DFT results

Q: What does AM05 give for CMgTi2 [R-3m]?
A: The DOS within ~0.2 eV of EF is 0.563 states/eV per atom and the average Fermi velocity is 2.553 10⁵ m/s.

Q: What does PBEsol give for a neutral In vacancy (next to 2 As, 1 P and 1 Sb) in AsIn5P3Sb [Cm] (pure-element reservoirs, 30-atom supercell) (remark: doubtful)?
A: The formation energy E_f is 2.1 eV.

Q: What does r2SCAN give for a Zn atom occupying an Au lattice site (14-fold site) in Au4Ca3Sc [P4/mmm] (1 out of 16)?
A: The mean dopant-site bond length (CN = 14) is 3.318 Å and the volume change per atom is 0.126 %.

Q: What does SOGGA give for As substituting for Bi in Pd2BiTe3 [P-3m1] (1 in 6)?
A: The DOS within ~0.4 eV of EF is 0.458 states/eV per atom.

Task: estimate the HSE06 result for Al2Ga3PSb4 (11-20) [R3m] (thickness t = 4.2 Å).
Answer: ionization energy 5.5 eV

Q: What does GLLB-SC give for Pb2SSe [Pmn2_1] (remark: doubtful)?
A: The orientationally averaged effective hole mass (harmonic average) is 0.176 m0.

Task: estimate the PBEsol result for Ca3MgNb2N6 [P1].
Answer: heat of formation -1.3 eV per atom

Q: What does PBEsol give for the (100) surface of Ce2Pd2In [P4/mbm] (3.8 Å film) (remark: doubtful)?
A: The net magnetic moment μ is 0.5 Bohr magnetons per atom.